Computed values

| compound | space group | system | theory | remark | result |
|---|---|---|---|---|---|
| InGa5P2As4 | Pm | - | GFN1-xTB (tight binding) | - | V/N 23.7 A^3/atom |
| In2GaP2Sb | Cm | - | r2SCAN | - | electron effective mass 0.05 mₑ |
| Sr₃Sn₄Sb | I4/mcm, no. 140 | neutral V_Sr (11-fold site), 32-atom cell | r2SCAN | - | mean density of states in a window of roughly ±0.4 eV centred on EF 0.377 states/eV per atom |
| ordered PtS₀.₇₅Se₀.₇₅Te₀.₅ | Cm, no. 8 | isolated sheet, 2 layers | LDA | doubtful | workfunction 5.51 eV |
| Hf₂Pt₉Zn | P4/mmm, no. 123 | Au_Pt (site 2 of 4), 1 in 18 | r2SCAN | - | substitutional energy 0.76 eV |
| Ru₂NiGeSi₂ | P4/mmm, no. 123 | - | vdW-DF2 | - | mean density of states in a window of roughly ±0.2 eV centred on EF 0.368 states/eV per atom |
| ordered PbCdS₁.₅Te₀.₅ | Cm, no. 8 | - | PBEsol | - | computed band gap Eg 0.44 eV |
| β-Ge₃N₄ | P6₃/m, no. 176 | Ta_Ge, 1 in 12 | LDA | doubtful: the moment doesn't fit the electron count, so bands are partly filled on this k-mesh | total spin moment per cell 0.555 Bohr magnetons; largest single-site spin moment (m_max) 0.260 Bohr magnetons |
| V₄Rh | C2/m, no. 12 | (001)-oriented surface, 7.9 Å film | r2SCAN | - | mean density of states in a window of roughly ±0.2 eV centred on EF 1.046 states/eV per atom |
| Ti₆W₃Co₂Ni | Cmmm, no. 65 | - | PET-OMat-S (machine-learned potential) | - | V/N 14.7 A^3/atom |
| Sn₂Te₃ | R3̄m, no. 166 | neutral Hᵢ, 35-atom cell | r2SCAN+rVV10 | - | mean density of states in a window of roughly ±0.4 eV centred on EF 0.461 states/eV per atom |
| NbMoN₂ | P6̄m2, no. 187 | neutral V_N, 36-atom cell | r2SCAN | - | avg. 1NN radial relaxation around the defect (+ outward, − inward) 0.000 Å; maximum atomic displacement in the host lattice 0.074 Å |
| YAlGeO₅ | Pbam, no. 55 | - | HSE06 | - | formation energy per atom -2.88 eV per atom |
| Li₂MgBr₄ | Cmmm, no. 65 | Bi_Mg, 1 in 8 | MGGAC | - | total spin moment per cell 1.022 Bohr magnetons |
| Mg₂YSnN | P4/mmm, no. 123 | neutral Mgᵢ, 30-atom cell | r2SCAN | - | mean density of states in a window of roughly ±0.4 eV centred on EF 0.211 states/eV per atom |
| HfZrBi | Pnma | - | TASK | - | mean density of states in a window of roughly ±0.4 eV centred on EF 0.597 states/eV per atom |